First-principles data

According to DFT-HSE06, monoclinic Sr2LaO3 (C2/m) has a computed electronic band gap of 0.00 eV.

According to PET-OMat-S (machine-learned potential), trigonal Ta3W3S6SbTe5 (P31m) (dopants on nearby sites) (remark: doubtful: it includes the strain energy of another functional's geometry) has a pair interaction energy (negative = attractive) of -0.406 eV.

At the r2SCAN+D3(BJ)-ATM level, a two-dimensional (2D) nanosheet of monoclinic Sn2GeS2Se4 (C2/m) (1L) shows an electron affinity (EA) of 5.46 eV.

At the PET-OMat-S (machine-learned potential) level, the orthorhombic MnFe3Co2(010) surface (Cmmm) (t_film = 6.0 Å) shows a surface energy γ of 2.41 J m⁻².

According to DFT-PBEsol, Gd_{Rh} in fcc Rh (on 1 of 27 sublattice sites) has a cell parameter a of 3.811 angstrom, an average bond length at the dopant site (12 nearest neighbors) of 2.730 angstrom and a ΔV/V (per-atom volumes) of 2.519 %.

According to MEAM (force field), monoclinic Pt2Ni5 (C2/m) (remark: without LO-TO splitting) has a top zone-centre optical mode of 250 cm^-1.

At the SCAN+rVV10 level, the hexagonal Y3Pd2Ga3Ge(10-10) surface (P-62m) (t_film = 6.4 Å) shows a computed electronic band gap of 0.00 eV.

At the DFT-PBEsol level, Sc_{Nb} in monoclinic VNb2TaO8 (P2/m) (on 1 of 4 sublattice sites) (remark: doubtful: the cell isn't fully relaxed) shows a density of states within about 0.4 eV of the Fermi energy of 0.392 states/eV per atom, a near-EF spin polarization of 38.24 %, a cell spin magnetic moment of 4.484 Bohr magnetons and a largest on-site spin moment of 1.481 Bohr magnetons.

At the SevenNet-l3i5 (machine-learned potential) level, La2NiCuGe2 (P-6m2) shows a ΔHf of -0.71 eV atom⁻¹.

According to HISS, the orthorhombic Rh3Co7(110) surface (Amm2) (t_film = 3.9 Å) has a density of states within about 0.2 eV of the Fermi energy of 0.214 states/eV per atom, a near-EF spin polarization of 29.54 % and a largest on-site spin moment of 2.458 Bohr magnetons.

According to DFT-r2SCAN, a neutral S interstitial in Mg2OS (Pmmn) (32-atom cell) has a largest atomic shift in the host crystal of 0.814 angstrom.

According to DFT-PBEsol, Mo_{Ga} in delafossite CuGaO2 (R-3m) (x_Mo = 25%) has a cell spin magnetic moment of 3 Bohr magnetons.

At the DFT-HSE06 level, the rhombohedral Pb3SnS4(10-10) surface (R-3m) (t_film = 6.0 Å) shows an electron affinity (EA) of 4.13 eV.

According to PBEsol+DMFT, MgNiSi3 (C2/m) has a largest lasting magnetic moment of any d shell in the paramagnetic regime of 0.019 Bohr magnetons and a maximum instantaneous local moment of a d shell of 0.922 Bohr magnetons.

According to MACE-MPA-0 (machine-learned potential), As substituting for N (next to 1 Al and 3 In) in InAlN2 (R3m) (1 in 16) has a ΔE_sub of 3.04 eV.

At the DFT-r2SCAN level, monoclinic Fe4PdPtNi10 (P2/m) shows a net spin moment of 1.28 μ_B/atom.